Task: estimate the HSE06+BSE result for orthorhombic tridymite (O2Si) (#20) (+1% (001) biaxial strain, out-of-plane dimension fixed).
Answer: binding energy E_b of the lowest-energy direct exciton 1.377 eV and index of refraction n at a wavelength of 589 nm accounting for electron-hole attraction 1.533
Measurements on unstrained O2Si (amorphous, fused silica) find a refractive index of 1.459 (fiber). Measurements on unstrained O2Si (α-quartz, P3121) find an exciton binding energy of 0.6 eV (single crystal, approximate, absorption edge minus first exciton peak).

Task: estimate the HSE06 result for Al4PdY2Zn (#38) (remark: doubtful: it includes the strain energy of another functional's geometry).
Answer: formation energy from the elements -0.70 eV atom⁻¹

Task: estimate the HSE06@PBE result for NaNbO2 (P63/mmc).
Answer: calculated smallest direct gap 2.539 eV

Task: estimate the r2SCAN+SOC result for Ge2Hf (#63).
Answer: electronic density of states near the Fermi level (within about 0.2 eV) 0.263 states/eV per atom

Task: estimate the HSE06 result for ZrPd2Cd (Fm-3m).
Answer: electronic density of states near the Fermi level (within about 0.2 eV) 0.495 states/eV per atom and avg. Fermi velocity v_F 6.335 10⁵ m/s

Q: What does MACE-MPA-0 (machine-learned potential) give for TaVNb2W2C6 (Amm2)?
A: The formation energy from the elements is -0.32 eV atom⁻¹.

Task: estimate the LDA result for CdHgSeTe (#25).
Answer: atomic volume 30.7 Å3/atom

Q: What does HSE06 give for Pd4Si3SnY2 (#38) (at the lattice parameters of Y2Mn4SnSi3)?
A: The calculated energy gap is 0.00 eV.

Q: What does r2SCAN+rVV10+SOC give for Cs2ThCl4IBr (Cm)?
A: The atomic volume is 36.2 Å3/atom.

Task: estimate the PBEsol result for Cd3Mg2SSe4 (#160) (+0.75% isotropic strain within the (0001) plane) (remark: without LO-TO splitting).
Answer: highest-frequency Γ mode without LO–TO splitting 317 cm⁻¹

Task: estimate the LDA result for BaO2Ru2S4 (#5).
Answer: atomic volume 19.1 Å3/atom

Q: What does LDA give for Na2PRb (#225)?
A: The directionally averaged hole effective mass (harmonic mean) is 0.238 m_0.